Al3Ga2Ta (P-4m2, tetragonal) was studied in r²SCAN+SOC, where its ΔHf equals -0.12 eV/atom.
Within mBJ, Cu3RbSe2 (P-3m1, trigonal) is found to have a me* of 0.64 m0.
Within DFT-PBEsol, Al4PAs2Sb (I-42m) (remark: without LO-TO splitting) is found to have a highest phonon wavenumber at q = 0 (without LO–TO splitting) of 408 cm⁻¹.
Within PBEsol+D3(BJ), H2Mg2O3 (P-3m1, trigonal) is found to have a V/N of 8.1 Å³/atom.
Within MACE-MPA-0 (machine-learned potential), RuNiCaSi2 (I-4m2, tetragonal) (using the CaPdRuSi2 cell parameters) is found to have a lowest zone-centre optic mode frequency (negative when imaginary) of 135.8 cm⁻¹.
GeSi4C5 (Imm2, orthorhombic) was studied in DFT (LDA), where its V/N equals 10.5 Å³/atom.
BaAs2Bi (C2/m, monoclinic) was studied in DFT-HSE06, where its computed minimum direct energy gap equals 1.011 eV.
Pd3Sc2Mg (P4/mmm, tetragonal) was studied in mBEEF, where its V/N equals 17.2 Å³/atom.